Simulation summary

tetragonal MnNiAl4 [I4/mmm] by SevenNet-0 (machine-learned potential) => bulk elastic modulus 126 GPa
tetragonal PdMg [P4/mmm] by PBEsol => bulk elastic modulus 107 GPa
GaAlPSb [P3m1] by SevenNet-0 (machine-learned potential) => bulk elastic modulus 61 GPa
LiMgPtSn [F-43m] by PBEsol => bulk elastic modulus 98 GPa